[MACE-MPA-0 (machine-learned potential)] MoNi2Al (P4/mmm) (remark: without LO-TO splitting): highest zone-center phonon = 286 cm⁻¹
[PET-MAD-S 1.6 (machine-learned potential)] In2Ga3As2Sb3 (Imm2) (remark: without LO-TO splitting): highest zone-center phonon = 237 cm⁻¹